Task: estimate the r²SCAN result for ordered In$_{0.4}$Ga$_{0.2}$Al$_{0.4}$Sb(100) (space group I-4m2, No. 119) (d$_{slab}$ = 4.5 Å).
Answer: E$_{vac}$ − E$_{CBM}$ 3.93 eV

Task: estimate the r²SCAN result for Sr$_3$Bi$_2$(0001) (space group R-3c, No. 167) (d$_{slab}$ = 10.8 Å).
Answer: E$_{vac}$ − E$_{CBM}$ 1.80 eV

Q: What does PBEsol give for MgH$_2$OCl$_2$(100) (space group Pnma, No. 62) (d$_{slab}$ = 8.8 Å)?
A: The E$_{vac}$ − E$_{CBM}$ is 2.43 eV.

Task: estimate the HSE06 result for CaMoO$_4$(110) (space group I4$_1$/amd, No. 141) (d$_{slab}$ = 5.2 Å).
Answer: E$_{vac}$ − E$_{CBM}$ 3.06 eV

Q: What does TASK give for the (11-20) surface of ScSH (space group P-6m2) (5.2 Å film)?
A: The E$_{vac}$ − E$_{CBM}$ is 2.99 eV.

Task: estimate the r²SCAN result for LiYS$_2$(101) (space group I4$_1$/amd, No. 141) (d$_{slab}$ = 9.7 Å).
Answer: E$_{vac}$ − E$_{CBM}$ 3.25 eV

Task: estimate the HSEsol result for a nanosheet of RhTeCl (space group C2/m, No. 12) (3 layers thick).
Answer: E$_{vac}$ − E$_{CBM}$ 4.30 eV

Task: estimate the r²SCAN+rVV10 result for the (100) surface of Cd2Hg2ZnSe5 (space group I-4m2) (8.5 Å film).
Answer: E$_{vac}$ − E$_{CBM}$ 4.53 eV

Q: What does sX-LDA give for the (11-20) surface of MgPb2SSe2 (space group P3m1) (10.2 Å film)?
A: The E$_{vac}$ − E$_{CBM}$ is 3.61 eV.

Task: estimate the HSE06 result for As substituting for Se (site 1 of 2) in a sheet of ZrSe2I2 (1 in 12).
Answer: E$_{vac}$ − E$_{CBM}$ 4.76 eV

Task: estimate the HISS result for a nanosheet of SnPtS$_2$Se$_2$ (space group Cm, No. 8) (4 layers thick) (remark: doubtful).
Answer: E$_{vac}$ − E$_{CBM}$ 4.34 eV

Q: What does PBEsol give for Rb$_2$MgCl$_2$Br$_2$(100) (space group I4/mmm, No. 139) (d$_{slab}$ = 12.5 Å)?
A: The E$_{vac}$ − E$_{CBM}$ is 1.97 eV.

Task: estimate the HISS+SOC result for a slab model of the (11-20) surface of BaCdOS (≈8-Å-thick layer with the outermost Ba substituted by Sr, indices in the ordered crystal's lattice basis).
Answer: E$_{vac}$ − E$_{CBM}$ 2.29 eV

Task: estimate the LDA result for InAlBP$_3$(11-20) (space group P3m1, No. 156) (d$_{slab}$ = 5.6 Å).
Answer: E$_{vac}$ − E$_{CBM}$ 4.57 eV

Q: What does HSE06 give for Ca$_2$MgO$_3$(11-20) (space group P-3m1, No. 164) (d$_{slab}$ = 4.9 Å)?
A: The E$_{vac}$ − E$_{CBM}$ is 1.61 eV.

Task: estimate the HSE06 result for CaPbO$_3$(001) (space group Pnma, No. 62) (d$_{slab}$ = 8.5 Å).
Answer: E$_{vac}$ − E$_{CBM}$ 5.12 eV